{"compound": "bare TiN(100)", "system": "Ti atom (in Cl3Ti; bonded to 3 Cl, and to N and Ti of the surface) of the adsorbed product of the step TiCl4 → TiCl3* + Cl*, coverage 0.86 per nm²", "method": "RPBE ΔSCF on r²SCAN+rVV10 geometries", "remark": "not checked against measurements; not fully relaxed in its magnetic state; the product may have lower forms; less sure for a transition metal in a compound", "XPS chemical shift of Ti 2p3/2 vs. Ti bonded to 4 Cl in TiCl4(g) (adsorbate-free surface work function added) [eV]": -7.83}
{"compound": "uncovered, distorted (100) face of TaN in its cubic phase", "system": "Ti atom (bonded to 4 Cl, and to N and 2 Ta of the surface) of intact adsorbed TiCl4, 0.65 nm⁻² coverage", "method": "RPBE ΔSCF on r²SCAN+rVV10 geometries", "remark": "not checked against measurements; the thin slab distorts; the surface is metastable, as it has a lower form; the slab is probably too thin, so it may be 0.4 eV off; less sure for a transition metal in a compound", "XPS chemical shift of Ti 2p3/2 vs. Ti bonded to 4 Cl in TiCl4(g) (adsorbate-free surface work function added) [eV]": -6.93}
{"compound": "bare C54-TiSi2(001)", "system": "surface Ti atom (bonded to 8 Si, and to N of the adsorbate; 0.1 Å above the adsorbate-free surface's top heavy atom; one of 2 alike) beside intact adsorbed Sn(NMe2)4, coverage 0.64 per nm²", "method": "RPBE ΔSCF on r²SCAN+rVV10 geometries", "remark": "its lab check passed, but had no case like this; the thin slab distorts; the surface is metastable, as it has a lower form; partly dissociated, with a bond stretched by over 18%; at best metastable, as a reacted form is lower", "Ti 2p3/2 binding energy shift relative to the substrate peak [eV]": 0.84}
{"compound": "hydroxyl-covered anatase TiO2(001) with a terminal OH density of 4.7 × 10¹⁴ cm⁻²", "system": "surface Ti atom (bonded to 5 O, and to O of the adsorbate; 1.5 Å below the adsorbate-free surface's top heavy atom) beside intact adsorbed BuPO3H2, 0.78 nm⁻² coverage", "method": "PBEsol ΔSCF on r²SCAN+rVV10 geometries", "remark": "its lab check passed, but had no case like this; the real surface's full reconstruction is left out; less sure for a transition metal in a compound", "Ti 2p3/2 binding energy shift relative to the substrate peak [eV]": 0.14}
{"compound": "bare monoclinic HfO2(-111)", "system": "Ti atom (in Cl3Ti; bonded to 3 Cl, and to 2 O of the surface) of the adsorbed product of the step TiCl3* → TiCl2* + Cl* (earlier: TiCl4 dissociates at its bond to Cl), coverage 0.76 per nm²", "method": "r²SCAN ΔSCF on r²SCAN+rVV10 geometries", "remark": "not checked against measurements; the product may have lower forms; less sure, as electrons probably drifted into a level that the hole pulls down; less sure for a transition metal in a compound", "Ti 2p3/2 BE shift from Ti with 4 bonded Cl neighbors in TiCl4 vapor [eV]": -1.88, "final-state relaxation contribution to the Ti 2p3/2 chemical shift from titanium bonded to 4 chlorine atoms in the free TiCl4 molecule [eV]": -1.31}
{"compound": "hydroxylated monoclinic ZrO2(001), with 7.5 bridging OH per nm²", "system": "Ti atom (in C9H21O3Ti; bonded to 3 O, and to 3 O of the surface) of the adsorbed product of the step O-H* + Ti(OiPr)4 → O-Ti(OiPr)3* + iPrOH, coverage 0.93 per nm²", "method": "HSE06 ΔSCF on r²SCAN+rVV10 geometries", "remark": "not checked against measurements; the product may have lower forms; less sure for a transition metal in a compound", "core-level Ti 2p3/2 binding-energy shift (relative to Ti bonded to 4 O in gaseous Ti(OiPr)4) [eV]": 0.27}
{"compound": "bare MgO (100) substrate", "system": "Ti atom (in Cl3Ti; bonded to 3 Cl, and to 2 O of the surface) of the adsorbed product of the step TiCl4 → TiCl3* + Cl*, 0.71 nm⁻² coverage", "method": "PBEsol ΔSCF on r²SCAN+rVV10 geometries", "remark": "not checked against measurements; the product may have lower forms; less sure, as electrons probably drifted into a level that the hole pulls down; less sure for a transition metal in a compound", "Ti 2p3/2 BE shift from Ti with 4 bonded Cl neighbors in TiCl4 vapor [eV]": -3.22}
{"compound": "Ru(0001) with a quarter monolayer of atomic oxygen adsorbed at hcp hollows in a (2×2) arrangement", "system": "Ti atom (in Br3Ti; bonded to 3 Br, and to O and 2 Ru of the surface) of reacted TiBr4 (split into Br3Ti (on O and Ru) and Br (on Ru)), 0.99 nm⁻² coverage", "method": "PBEsol ΔSCF on r²SCAN+rVV10 geometries", "remark": "not checked against measurements; other products may be lower; less sure for a transition metal in a compound", "XPS chemical shift of Ti 2p3/2 vs. Ti bonded to 4 Br in TiBr4(g) (adsorbate-free surface work function added) [eV]": -3.45}
{"compound": "0.5 ML O(3-fold hollow)/Mo(110)-(2×1)", "system": "Ti atom (in C9H21O3Ti; bonded to 3 O, and to 2 O of the surface) of reacted Ti(OiPr)4 (split into C9H21O3Ti (on Mo and O) and C3H7O (on Mo)), 0.55 nm⁻² coverage", "method": "RPBE ΔSCF on r²SCAN+rVV10 geometries", "remark": "not checked against measurements; other products may be lower; less sure for a transition metal in a compound", "core-level Ti 2p3/2 binding-energy shift (relative to Ti bonded to 4 O in gaseous Ti(OiPr)4, after adding the adsorbate-free surface's work function) [eV]": -1.03}